Q: What does HSE06 on r2SCAN geometries give for a Ga atom (bonded to 5 O; 3.29 Å from the defect) at interstitial H (charge +1; as a hydroxyl; nearest metals Zn at 2.6 Å, In at 2.6 Å, In at 2.7 Å, Ga at 3.3 Å and Ga at 3.6 Å) in low-density amorphous structure of InGaZnO4 at 4.75 grams per cubic centimetre (remark: such values missed their lab check; a learned potential made the glass; includes a lasting rearrangement of the glass)?
A: The gallium-71 quadrupolar coupling C_Q is 16.8 MHz.